Al1 O5 Sc1 Zr1 (Amm2, No. 38), at a pressure of 6 GPa by DFT-r2SCAN (remark: doubtful) => mean electron effective mass 2.72 electron masses
Ge1 Pb1 Si1 Sn1 (Pmm2, No. 25), (001) plane strained biaxially by +1.5% by DFT-PBEsol => longest distance from Pb to its first shell of neighbours 2.724 Å, strain normal to the (001) plane -1.431 %